{"compound": "[SbF₃(OH)₂]2- (solvent: water)", "system": "distorted square pyramidal, singlet", "method": "B3LYP-D4/C-PCM with no outer waters", "length of the shortest Sb–F bond [Å]": 2.151, "length of the longest antimony–fluorine bond [Å]": 2.255, "d_min(Sb–OH) [Å]": 2.050, "maximum Sb–OH bond distance [Å]": 2.155}